Calculated properties

rhombohedral perovskite AlLaO3, Cr_Al, net spin 2 μB at charge +1 and 3 μB at charge 0 by r2SCAN (remark: the carrier changes its orbital on the way; such barriers missed their lab check, and real ones can be far lower) => classical barrier to electron trapping by the defect in charge state +1, from configuration-coordinate curves 1.62 eV, Marcus barrier for electron capture in charge state +1 1.76 eV, Marcus barrier height for hole trapping at the defect with charge 0 0.01 eV
Si(110) surface covered with SiO2, Si dangling bond (backed by three Si, a centre of the Pb family) near the interface, 0.9 Å into the Si from interface 1, total charge 0, reaction: Si• + H2 → Si-H + H by r2SCAN+rVV10 (remark: one path at one site in one model; the same calculation in HSE06 missed its lab check) => E(separated products) − E(separated reactants) 1.19 eV